{"compound": "amorphous Ge50Si50 oxide", "method": "r²SCAN", "remark": "a learned potential made the glass", "static relative permittivity": 4.60}
{"compound": "glassy Si0.414C0.397N0.19:H (42 at.% H, ρ = 2.406 g/cm³)", "method": "r²SCAN", "remark": "a learned potential made the glass", "static relative permittivity": 7.10}
{"compound": "glassy As–Te–Se (11 at.% As, 50 at.% Te and 39 at.% Se)", "method": "r2SCAN+rVV10", "remark": "a learned potential made the glass", "material density [g/cm³]": 5.224, "Young's modulus E [GPa]": 18.1, "average atomic coordination": 2.30, "average bond length d_avg [Å]": 2.639, "ΔE_f [eV per atom]": 0.0752}
{"compound": "amorphous Ge30P10Se60", "method": "r2SCAN with HSE06's shift", "remark": "a learned potential made the glass; this method failed a lab check: Tauc gap, between like materials", "calculated E_Tauc [eV]": 1.49}
{"compound": "glassy Ge–Te–Se (16 at.% Ge, 34 at.% Te and 50 at.% Se)", "method": "r2SCAN+rVV10", "remark": "a learned potential made the glass", "material density [g/cm³]": 4.814, "Young's modulus E [GPa]": 16.6, "average atomic coordination": 2.38, "average bond length d_avg [Å]": 2.509, "ΔE_f [eV per atom]": -0.0459}
{"compound": "glassy Si-La-Mg-O-N (cation ratio Si:La:Mg = 57:30:13, N/(N+O) = 0.55)", "method": "r2SCAN+rVV10", "remark": "a learned potential made the glass", "material density [g/cm³]": 4.313, "Young's modulus E [GPa]": 117, "mean cationic coordination number ⟨CN⟩": 4.95, "average bond length d_avg [Å]": 2.119, "ΔE_f [eV per atom]": -2.18}
{"compound": "glassy silicon-boron-carbon (5 at.% Si, 10 at.% B and 85 at.% C, ρ = 3.046 g/cm³)", "method": "r2SCAN+rVV10", "remark": "a learned potential made the glass", "Young's modulus E [GPa]": 574, "average atomic coordination": 3.79, "average bond length d_avg [Å]": 1.589, "ΔE_f [eV per atom]": 0.549, "hydrostatic pressure P [GPa]": 6.4}
{"compound": "amorphous C84B8Si8 at 2.232 g/cm³", "method": "r2SCAN+rVV10", "remark": "a learned potential made the glass", "Young's modulus E [GPa]": 228, "average atomic coordination": 3.25, "average bond length d_avg [Å]": 1.555, "ΔE_f [eV per atom]": 0.571, "hydrostatic pressure P [GPa]": -2.6}
{"compound": "glassy germanium-antimony-selenium (20 at.% Ge, 10 at.% Sb and 70 at.% Se)", "method": "r²SCAN", "remark": "a learned potential made the glass", "static relative permittivity": 11.3}
{"compound": "amorphous Si30Te50Se20", "method": "r2SCAN with HSE06's shift", "remark": "a learned potential made the glass; this method failed a lab check: Tauc gap, between like materials", "calculated E_Tauc [eV]": 1.30}
{"compound": "amorphous Hf69Ta31 oxide", "method": "r²SCAN", "remark": "a learned potential made the glass", "static relative permittivity": 19.5}
{"compound": "glassy C:H (6 at.% H, ρ = 2.391 g/cm³)", "method": "r2SCAN+rVV10", "remark": "a learned potential made the glass", "Young's modulus E [GPa]": 323, "average atomic coordination": 3.22, "average bond length d_avg [Å]": 1.457, "ΔE_f [eV per atom]": 0.555, "hydrostatic pressure P [GPa]": 1.3}